Computed values

tetragonal CoNi₆Cu in P4/mmm | DFT-r2SCAN | density of electronic states g(E) within roughly 0.4 eV on either side of the Fermi level: 0.996 states/eV per atom | near-E_F spin polarization: -70.57 % | highest spin moment of any atom: 2.077 μB